crystal, symmetry, case, functional, remark, net magnetic moment [μB/atom]
MnPtCo₂Ni₄, Pmm2, -, DFT (PBEsol), doubtful, 1.03
NiCdTi₂O₆, R3, -, PW91, -, 0.20
LiMnNi₄O₈, I-4m2, -, PBE+U, -, 0.57
zincochromite (zinc chromite), -, biaxially strained by +2.4% in the (001) plane, r2SCAN meta-GGA, not the ground state, 0.86